We ran ωB97M-V//r2SCAN+rVV10 with a CCSD(T) cluster correction on the reaction O-BCl2* + H → O-BCl* + HCl (ligand's removal by a hydrogen atom; following O-H* + BCl3 → O-BCl2* + HCl; the grafted B is bonded to one O of the surface) on α-cristobalite SiO2(101) with 4.9 single silanols per nm² (1.63 nm² cell) (remark: not checked against measurements) and found that its energy barrier measured from the adsorbed state is 1.11 eV, its saddle-point energy relative to the separated reactants is 1.13 eV, its reverse barrier from the adsorbed products is 0.75 eV and its E<sub>a</sub>,overall incl. desorption (largest energy increase from any state to a later one) is 1.13 eV.

We ran optB88-vdW//r2SCAN+rVV10 on the reaction Si-H* + Hacac → Si-acac* + H2 (Hacac = acetylacetone (enol)) on Si(100)-(2×1) with two H per dimer, one on each dimer atom (1.18 nm² cell) (remark: r2SCAN+rVV10 missed its lab check on barriers; a higher saddle may lie on the way) and found that its reaction barrier from the adsorbed state is 1.29 eV and its E<sub>TS</sub> − E(separated reactants) is 0.77 eV.